{"compound": "Tl(0001) on a ZrO₂(210) (polar orthorhombic hafnia type) substrate", "method": "r2SCAN+rVV10", "interfacial separation [angstrom]": 2.25}
{"compound": "WSi₂ contact on diamond(100)", "method": "r2SCAN with HSE06 band edges", "remark": "this method failed its lab check", "barrier height ΦBn [eV]": 4.41, "barrier height ΦBp [eV]": 0.89}
{"compound": "orthorhombic Nb₂B₃(010)/cubic Lu₂Ti₂O₇(100) stack", "method": "r2SCAN+rVV10 with HSE06 band edges", "remark": "this method failed a lab check: a barrier's change between two metals on one substrate", "barrier height ΦBn [eV]": 0.41, "barrier height ΦBp [eV]": 3.86}
{"compound": "Ti with Bi in solid solution (450 K)", "method": "DFT-r2SCAN", "intergranular segregation free energy [eV]": -0.422, "GB segregation energy at the energetically preferred site [eV]": -0.536, "volume misfit of the solute atom [Å3]": 6.766}
{"compound": "crystalline Cu on amorphous HfSiO4 with 7 O/nm² between them", "method": "r2SCAN with HSE06 band edges", "remark": "a learned potential made the glass; doubtful", "barrier height ΦBp [eV]": 2.79}
{"compound": "CaₓPb₁₋ₓHfO₃ (x = 0.5)/PbHfₓTi₁₋ₓO₃ (x = 0.25), coherently strained to (001)-oriented KNbO₃", "method": "a dielectric-dependent hybrid + spin-orbit coupling", "valence band offset (Ca₀.₅Pb₀.₅HfO₃ relative to PbHf₀.₂₅Ti₀.₇₅O₃) [eV]": 0.059, "computed energy gap of Ca₀.₅Pb₀.₅HfO₃ [eV]": 4.343, "computed energy gap of PbHf₀.₂₅Ti₀.₇₅O₃ [eV]": 2.497}
{"compound": "HfRh₃ contact on ZnO(101̄0)", "method": "r2SCAN with HSE06 band edges", "remark": "this method failed its lab check", "barrier height ΦBn [eV]": -0.31, "barrier height ΦBp [eV]": 2.81}
{"compound": "fcc Au(111)/tetragonal MgH₂(101)", "method": "r2SCAN+rVV10", "shortest distance across the interface [angstrom]": 1.69, "interface dipole potential step ΔV [eV]": 1.44}
{"compound": "X₁-La₂SiO₅(100)/fcc Cu(110)", "method": "r2SCAN+rVV10", "remark": "this method missed its lab check", "film's out-of-plane static permittivity": 13.3}
{"compound": "tetragonal Hf₃Si₂(100)/tetragonal Ba₄As₂O(001) stack", "method": "r2SCAN+rVV10 with HSE06 band edges", "remark": "this method failed a lab check: a barrier's change between two metals on one substrate", "barrier height ΦBn [eV]": -0.09, "barrier height ΦBp [eV]": 1.22}
{"compound": "rhombohedral Bi₂Te₂Se(0001)/trigonal La₂O₃(0001)", "method": "r2SCAN+rVV10", "work of separation (WoS) [J/m2]": 0.30, "shortest distance across the interface [angstrom]": 3.17, "interface dipole potential step ΔV [eV]": 0.06}
{"compound": "Cmc21 Bi2SiO5(100) on P2/c GdTaO4(001)", "method": "r2SCAN+rVV10 with HSE06 band edges", "remark": "4f levels left out", "valence band offset (Bi₂SiO₅ relative to GdTaO₄) [eV]": 0.26}